Simulation summary

Formula & Space group & System & Theory & Remark & Result \\
\hline
polar orthorhombic hafnium(IV) oxide & - & Fe diffusing interstitially, q=0, unpaired electrons: 2 & RPA+ on r2SCAN's orbitals & this method missed its lab check & migration barrier (along [0 0 1]) 1.53 eV \\
bixbyite yttrium sesquioxide & - & As diffusing interstitially, q=-1 & HSE06 hybrid DFT & - & migration barrier (in all three dimensions) 1.21 eV \\
La2O3 & P-3m1 & Ge migration by the vacancy mechanism, hexagonal, on La's site, paired with a vacancy of La, charge -2 & r2SCAN meta-GGA & The lowest form's or the saddle's largest moves, in the smaller cell and then in HSE06, add up to over 0.8 Å, so HSE06's value is less sure & migration barrier (within the (0 0 1) plane) 2.04 eV; top of the highest hop in which the guest moves 2.04 eV; upper bound on the migration barrier (in all three dimensions) 3.08 eV \\
β-gallium sesquioxide & - & As diffusing interstitially, q=+5 & HSE06 hybrid DFT & r2SCAN's barrier changed by +0.31 eV from the smaller supercell to the larger, so it may not be converged in the cell's size; In r2SCAN a form with the displaced host atom further from the guest, or the host further rearranged, lies up to 0.4 eV below the lowest compact form; r2SCAN's value in the smaller cell, where this and the later corrections are taken, differs from the larger cell's by 0.31 eV; this method missed its lab check & migration barrier (along [0 0 1]) 1.38 eV \\
Si & Fd-3m & B migration by the interstitial mechanism, diamond-cubic, charge -1 & HSE06 hybrid DFT & - & migration barrier (in all three dimensions) 0.69 eV \\
θ-aluminum(III) oxide & - & P diffusing interstitially, q=-1 & HSE06 hybrid DFT & The lowest form's or the saddle's largest moves, in the smaller cell and then in HSE06, add up to over 0.8 Å, so HSE06's value is less sure & migration barrier (along [0 1 0]) 0.61 eV \\
zinc monoselenide & - & H diffusing interstitially, q=-1 & HSE06 hybrid DFT & this method missed its lab check & migration barrier (in all three dimensions) 1.08 eV \\
α-quartz silicon(IV) oxide & - & Va_O-mediated S_O diffusion, q=0 & HSE06 hybrid DFT & At the highest saddle the closed shell isn't the lowest electronic state & migration barrier (along [0 0 1]) 5.32 eV; top of the highest hop in which the guest moves 4.23 eV \\
ordered ferroelectric hafnium zirconate & - & C diffusing interstitially, q=-2 & RPA+ on r2SCAN's orbitals & this method missed its lab check & migration barrier (along [1 0 0]) 1.11 eV \\
wurtzite beryllium monoxide & - & P diffusing interstitially, q=+5 & HSE06 hybrid DFT & In r2SCAN another form that isn't compact lies up to 0.1 eV below the one that the barrier counts from & migration barrier (within the (0 0 1) plane) 3.23 eV \\
GaN & P63mc & Sn migration by the interstitial mechanism, wurtzite, charge +2 & r2SCAN meta-GGA & - & migration barrier (within the (0 0 1) plane) 1.33 eV; upper bound on the migration barrier (in all three dimensions) 2.30 eV \\
TiO2 & - & Ag migration by the interstitial mechanism, anatase, charge +1 & r2SCAN meta-GGA & this method missed its lab check & migration barrier (in all three dimensions) 0.83 eV \\